Computed values

wurtzite aluminum nitride, Be_Al-Si_Al associate, q = 0 by DFT-r2SCAN => atoms-in-molecules (AIM) charge of one aluminum atom 4.1 Å from the defect's center 2.40 e, atoms-in-molecules (AIM) charge of one aluminum atom 4.6 Å from the defect's center 2.40 e